{"compound": "H:Si(001)-2×1", "system": "band of the Si-B stretch of BH2 bonded to two Si (mixed with the wag of BH2 bonded to two Si; motion of the slab's own bonds; the higher in wavenumber of 2 such; one mode per cell) at the reacting site after the step BH3(g) + H* → BH2* + H2(g) (at a surface Si atom), cell area 2.4 nm²", "method": "GGA-PBEsol", "remark": "not checked against measurements; the product may have lower forms; rough, from few k-points", "per-cell infrared absorption intensity summed over x and y in the surface plane [km/mol]": 72}
{"compound": "a-SiO2 surface at a coverage of 4.1 OH/nm²", "system": "band of the bend of OH bonded to Si (the highest in wavenumber of 4 such; one mode per cell), cell area 1.5 nm²", "method": "HSE06-D3(BJ)", "remark": "not checked against measurements; one small patch, and a learned potential made the glass", "IIR per cell (E ⊥ surface) [km/mol]": 30}